Task: estimate the DFT (r2SCAN) result for Nb5S4 (space group I4/m, #87).
Answer: compression modulus 143 GPa

Q: What does DFT (r2SCAN) give for Sc6CN2 (space group P-31m, #162)?
A: The net magnetization is 0.0 Bohr magnetons per atom.